Computed values

1. bare p(2×2) buckled-dimer (100) surface of silicon modified by adding 3.4 HBr per square nanometer, recoil ejection of Br from the surface, Br recoil perpendicular to and away from the surface, outermost site, 1 Br–Si surface bond, cell area 1.18 nm², 0 K: r2SCAN molecular dynamics (remark: this method missed its lab check on differences between elements' cohesive energies) recoil ejection threshold 4.88 eV, ratio of threshold recoil energy to frozen-atom removal energy 1.34
2. clean Cu(100), recoil ejection of Cu from the surface, kick along the outward normal to the Cu atom, which has 8 Cu-Cu bonds to the surface and is outermost, 1.01 nm² cell at 0 K: r2SCAN molecular dynamics (remark: this method missed its lab check on differences between elements' cohesive energies; may be off, as the trajectory didn't conserve energy well) recoil ejection threshold 5.05 eV, ratio of threshold recoil energy to frozen-atom removal energy 1.11
3. Si$_{0.5}$Ge$_{0.5}$(100)-(2×1):H surface (initially one H per dimer atom) with HF added at a coverage of 0.8 nm⁻², recoil ejection of GeH2 from the surface, kick along the outward normal to the group GeH2 as a whole, which has 1 Ge-Si and 1 Ge-Ge bonds to the surface and whose Ge lies 1.38 Å below the highest atom, 1.22 nm² cell at 0 K: r2SCAN molecular dynamics (remark: not checked against measurements) recoil ejection threshold 5.25 eV, ratio of threshold recoil energy to frozen-atom removal energy 1.21
4. α-quartz SiO2(0001) with 9.7 geminal silanols per nm², recoil ejection of OH from the surface, whole OH group kicked along the outward surface normal, 1 O–Si bond to the surface, group's O atom 0.01 Å below the topmost atom, 1.44 nm² cell, 0 K: r2SCAN molecular dynamics (remark: not checked against measurements; the threshold for a recoil of one of its atoms alone could be quite different) recoil ejection threshold 7.83 eV, ratio of threshold recoil energy to frozen-atom removal energy 1.23